Calculated properties

crystal & space group & method & remark & formation enthalpy [eV/atom] \\
\hline
CuAlSTe & #1 & vdW-DF-cx & doubtful: it includes the strain energy of another functional's geometry & -0.5 \\
Na3CrBr6 & #163 & GGA-PBEsol & - & -1.4 \\